Calculated properties

DFT (r2SCAN) run on Cu2In2S3Se2Zn (No. 8) finished: alloy formation enthalpy from the Cm parent compounds Cu2ZnIn2Se5 and Cu2ZnIn2S5 = 6.987 meV/atom
r²SCAN0 run on Cu2In2SSe4Zn (No. 8) (remark: doubtful: it includes the strain energy of another functional's geometry) finished: alloy formation enthalpy from the Cm parent compounds Cu2ZnIn2Se5 and Cu2ZnIn2S5 = 3.767 meV/atom